DFT results

At the B3LYP-D4/C-PCM level, the third transition state in the aqueous cleavage of the Sn-O bond of SnF3-OSi(OH)3 (a cluster model of a silicate of Sn) by H2O2 (keeping its O-O bond) (3 further explicit waters, etchant at 1 mol/L, a path on which the metal first binds the new group; at this point: Sn-O breaks) shows a Sn–O_LG distance (LG: leaving group) of 2.700 Å and an imaginary-mode frequency ν_i (magnitude) of 74 cm⁻¹. According to B3LYP-D4/C-PCM, the second transition state in the aqueous cleavage of the Sn-O bond of SnF3-OSi(OH)3 (a cluster model of a silicate of Sn) by HF with H3O⁺ (3 further explicit waters, etchant at 1 mol/L, its parts already together, a path on which the metal first binds the new group; at this point: H transfer) has a Sn–O_LG distance (LG: leaving group) of 2.109 Å and an imaginary-mode frequency ν_i (magnitude) of 545 cm⁻¹. At the B3LYP-D4/C-PCM level, the intermediate in the aqueous cleavage of the Sn-O bond of Sn(OH)F2-OSn(OH)3 (a cluster model of SnO2) by HF with H3O⁺ (3 further explicit waters, etchant at 1 mol/L, its parts already together, a path on which the metal first binds the new group; at this point: with the bond whole and a new group other than water on the metal) shows a Sn–O_LG distance (LG: leaving group) of 2.121 Å. According to B3LYP-D4/C-PCM, the transition state in the aqueous cleavage of the Sn-O bond of SnF3-OSi(OH)3 (a cluster model of a silicate of Sn) by water (3 further explicit waters, in pure water, hydrolysis; at this point: Sn-O breaks) has a Sn–O_LG distance (LG: leaving group) of 2.575 Å and an imaginary-mode frequency ν_i (magnitude) of 82 cm⁻¹. At the B3LYP-D4/C-PCM level, the second transition state in the aqueous cleavage of the Sn-O bond of Sn(OH)3-OIn(OH)2(H2O) (a cluster model of an oxide of In, Ga, Zn or Sn, such as IGZO or ITO) by HF with H3O⁺ (3 further explicit waters, etchant at 1 mol/L, its parts already together, a path on which the metal first binds the new group; at this point: 2 H transfers) shows a Sn–O_LG distance (LG: leaving group) of 2.235 Å and an imaginary-mode frequency ν_i (magnitude) of 654 cm⁻¹. According to ωB97X-D3(BJ), the gas-phase formation of Sn(CH₃)(OH)₃ and CH₄ from Sn(CH₃)₂(OH)₂ and H₂O by protonolysis has a d(Sn–O) of the new bond in the first product of 1.96 Å, a Mayer bond index for the Sn-O bond formed in the first product of 0.96, a q_Sn (Hirshfeld, product 1) of 0.74 e, a length of the newly formed H–C bond in the second product of 1.10 Å and a Mayer bond order of the new H-C bond in the second product of 1.00.